| formula | case | theory | remark | result |
|---|---|---|---|---|
| Si(001)-2×1 with all other surface sites capped by H | band of the bend of SiH bonded to three Si (the higher in wavenumber of 2 such; one mode per cell) at the reacting site after the step BH3(g) → BH2* + H* (at neighbouring atoms of two dimers in one row (bare Si and bare Si)), in-plane cell area of 2.4 nm² | DFT (PBEsol) | not checked against measurements; the product may have lower forms; rough, from few k-points | in-plane IR intensity per cell (x + y) 540 km/mol |
| (101)-oriented alpha-cristobalite SiO2 with 4.9 Q3 Si-OH surface sites per nm² | band of the Si-O stretch of O bonded to Hf and Si (one mode per cell) at the reacting site before the step O-Hf(C5H5)(NMe2)(OH)* + H2O → O-Hf(C5H5)(OH)2* + HNMe2 (earlier: HfCp(NMe2)3 binds at O-H and loses NMe2 as HNMe2, then H2O replaces the grafted group's NMe2 with OH, releasing HNMe2), in-plane cell area of 1.6 nm² | r2SCAN+rVV10 | not checked against measurements | infrared intensity I_⊥ (per cell, field perpendicular to the surface plane) 190 km/mol |